Simulation summary

[r2SCAN] amorphous InGaZnO4 (cooled at 270 K/ps), O atom (bonded to 1 In, 1 Ga and 1 Zn; 2.72 Å from the defect) at interstitial H (charge +1; as a hydroxyl; nearest metals Zn at 2.5 Å, In at 2.8 Å, In at 2.8 Å, Ga at 3.0 Å and In at 3.1 Å) (remark: such values missed their lab check; a learned potential made the glass): NQCC C_Q for ¹⁷O = 4.82 MHz, EFG asymmetry parameter η = 0.32